- cubic Mg2ZnPd in Fm-3m: PBE density of states N(E) averaged over approximately E_F ± 0.2 eV 0.306 states/eV per atom, average Fermi velocity 11.12 10⁵ m/s
- Co, (0001)-oriented film, t ≈ 12 Å, outermost Co atoms replaced with Rh: PBE density of states N(E) averaged over approximately E_F ± 0.2 eV 1.119 states/eV per atom, near-E_F spin polarization -28.04 %, max. atomic spin moment m_s 1.794 μB
- (11-20)-oriented trigonal Si2CGe surface in P3m1, thickness t = 3.4 Å: PBE density of states N(E) averaged over approximately E_F ± 0.2 eV 0.104 states/eV per atom
- (100)-oriented tetragonal RhAuPb4 surface in I422, thickness t = 10.7 Å: LDA density of states N(E) averaged over approximately E_F ± 0.2 eV 0.544 states/eV per atom